At the PET-OMAD-S (machine-learned potential) level, RuIr7 in Fm-3m (remark: without LO-TO splitting) shows a maximum zone-center phonon frequency (no LO-TO splitting) of 205 cm-1.
According to SevenNet-0 (machine-learned potential), MgGe5 in P-62m (remark: without LO-TO splitting) has a maximum zone-center phonon frequency (no LO-TO splitting) of 162 cm-1.
At the PBEsol+D3(BJ) level, BaB2SnO6 in #148 (-1.5% equibiaxial strain in (0001)) shows a calculated energy gap of 3.85 eV.
According to r2SCAN meta-GGA, AlSc2YN4 in #47 has a V/N of 11.5 Å³/atom.
At the DFT (PBEsol) level, Ti2SiGeO8 in #119 (remark: without LO-TO splitting) shows a maximum zone-center phonon frequency (no LO-TO splitting) of 969 cm-1.
According to DD-r2SCANH, Cd2Sb2O7 in Fd-3m has a calculated direct gap E_g,dir of 3.356 eV.
At the rMS-RPBEl level, NbTe in #194 shows a V/N of 21.1 Å³/atom.
At the DFT (PBEsol) level, Na2TeCl4I2 in #87 shows a V/N of 32.5 Å³/atom.
According to SevenNet-0 (machine-learned potential), BaMgAlSn2 in I-4m2 (remark: without LO-TO splitting) has a maximum zone-center phonon frequency (no LO-TO splitting) of 206 cm-1.
At the r2SCAN meta-GGA level, MoPAs in Cmc21 shows a unit-cell edge length a of 3.203 angstrom, a lattice parameter b of 11.51 angstrom, a lattice parameter c of 5.154 angstrom, a ρ of 7.055 g/cm^3 and a ⟨d_NN⟩ of 2.354 angstrom.
At the DFT (PBEsol) level, Na2KP in #225 shows a compression modulus of 25 GPa.
At the BEEF-vdW level, NiTe2 in Pnnm (remark: without LO-TO splitting) shows a maximum zone-center phonon frequency (no LO-TO splitting) of 182 cm-1.
According to r2SCAN meta-GGA, AlZr2C MAX phase in #194 has a ΔH_f of -0.78 eV/atom.
According to mTASK, AuAgNa6O2 in #187 has a calculated direct gap E_g,dir of 1.804 eV.
At the r2SCAN+rVV10 level, Nb2LuLaO8 in #82 (remark: doubtful) shows an electron effective mass of 8.96 m_e.
According to HSE06 hybrid DFT, Zn4HgSe4Te in #44 has a calculated direct gap E_g,dir of 1.375 eV.